Simulation summary

[DFT-r2SCAN] Zr2MoCu (P4/mmm): volume = 18.0 Å³/atom
[Stillinger-Weber (force field)] Cd2Zn2Hg2S3Se3 (Cm): bulk modulus = 63 GPa
[DFT-r2SCAN] Zr4CN3 (P4/mmm), (110) face, 4.6 Å thick film: surface energy = 1.67 J/m2
[DFT-PBEsol] IrBi2 (C2/m), (001) face, 11.7 Å thick film: mean distance to the nearest neighbour = 2.732 Å, distance between the film's outermost nuclei = 9.696 Å, shortest distance between two atoms = 2.679 Å
[r²SCAN+rVV10] PtNiCu3 (Imm2), (010) face, 7.0 Å thick film: work function = 4.92 eV
[DFT-PBEsol] LaPtAl (Pnma), (001) surface, 11.7 Å film: density of states within about 0.2 eV of the Fermi level = 0.747 states/eV per atom
[DFT-r2SCAN] PdCu4Sb (F-43m), Li_Cu, 1-in-16 replacement: lattice constant a = 6.912 Å, mean distance from the doped site to its 6 nearest neighbours = 2.451 Å, change in volume per atom = -0.083 %
[PBEsol+DMFT] MnPt2Al4 (R-3m), Mn_Al^{0} (11-fold site), periodic cell with 28 atoms: largest lasting moment of a d shell in the paramagnet = 3.843 μB, largest instantaneous moment of a d shell = 3.946 μB